DFT results

PBEsol+DMFT gives L21 FeCo2Ga a maximum dynamically screened moment of a d shell in the paramagnetic state of 2.582 μB and a largest instantaneous d-shell magnetic moment of 2.787 μB.

PBEsol+DMFT gives the (110) surface plane of La2PdGa [P4/mmm, #123] (film 5.1 angstroms in thickness) a maximum dynamically screened moment of a d shell in the paramagnetic state of 0.018 μB, a largest instantaneous d-shell magnetic moment of 0.770 μB and a quasiparticle mass renormalization of 1.004.

PBEsol+DMFT predicts that Cs3MnO3 [P1, #1] has a maximum dynamically screened moment of a d shell in the paramagnetic state of 3.844 μB and a largest instantaneous d-shell magnetic moment of 3.938 μB.

PBEsol+DMFT gives CuC4N2H4Cl2 [C2/m] a maximum dynamically screened moment of a d shell in the paramagnetic state of 0.758 μB and a largest instantaneous d-shell magnetic moment of 0.886 μB.

PBEsol+DMFT gives Mn substituting for Co in ZrRuCoGa [F-43m] (25% Mn) a maximum dynamically screened moment of a d shell in the paramagnetic state of 2.672 μB and a largest instantaneous d-shell magnetic moment of 3.042 μB.

PBEsol+DMFT predicts that substitutional Co on the Ni site in Mn4NiAuN2 [P-6m2, #187] (1/4 substitution) has a maximum dynamically screened moment of a d shell in the paramagnetic state of 3.401 μB and a largest instantaneous d-shell magnetic moment of 3.624 μB.

PBEsol+DMFT gives a (110)-cut slab of Ti5In4 (t ≈ 7 Å, outermost In atoms replaced with Pb) a maximum dynamically screened moment of a d shell in the paramagnetic state of 0.438 μB, a largest instantaneous d-shell magnetic moment of 1.739 μB and a quasiparticle mass renormalization of 1.313.

PBEsol+DMFT predicts that substitutional vanadium on the Pt site in pyrite-type platinum dinitride (1/8 substitution) has a maximum dynamically screened moment of a d shell in the paramagnetic state of 1.877 μB and a largest instantaneous d-shell magnetic moment of 2.288 μB.

PBEsol+DMFT gives substitutional Mo on the Cr site in CrAuSe4 [P2/m, #10] (1/4 substitution) a maximum dynamically screened moment of a d shell in the paramagnetic state of 3.251 μB and a largest instantaneous d-shell magnetic moment of 3.467 μB.

PBEsol+DMFT predicts that substitutional Ti on the Hf site (6-fold site) in Ti2Ni-type Hf2Rh (1/16 substitution) has a maximum dynamically screened moment of a d shell in the paramagnetic state of 0.151 μB and a largest instantaneous d-shell magnetic moment of 1.565 μB.

PBEsol+DMFT gives K2MnI5Cl [I4mm, #107] a maximum dynamically screened moment of a d shell in the paramagnetic state of 3.722 μB and a largest instantaneous d-shell magnetic moment of 3.893 μB.

PBEsol+DMFT predicts that substitutional Ga on the B site in manganese aluminium boride MAB phase [Cmmm, #65] (1/10 substitution) has a maximum dynamically screened moment of a d shell in the paramagnetic state of 1.291 μB and a largest instantaneous d-shell magnetic moment of 2.289 μB.

PBEsol+DMFT gives substitutional Au on the Mo site in Mo2GaC MAX phase [P63/mmc, #194] (1/16 substitution) a maximum dynamically screened moment of a d shell in the paramagnetic state of 0.116 μB and a largest instantaneous d-shell magnetic moment of 1.749 μB.

PBEsol+DMFT predicts that Fe3CuSb4Te4 [Pm] (remark: not the ground state) has a maximum dynamically screened moment of a d shell in the paramagnetic state of 2.463 μB and a largest instantaneous d-shell magnetic moment of 2.629 μB.

PBEsol+DMFT gives the (100) surface of D022 VPd3 [I4/mmm] (5.7 Å film) (remark: not the ground state) a maximum dynamically screened moment of a d shell in the paramagnetic state of 2.220 μB and a largest instantaneous d-shell magnetic moment of 2.699 μB.

PBEsol+DMFT gives FeB4O7 [Cmcm, #63] a maximum dynamically screened moment of a d shell in the paramagnetic state of 3.876 μB and a largest instantaneous d-shell magnetic moment of 3.892 μB.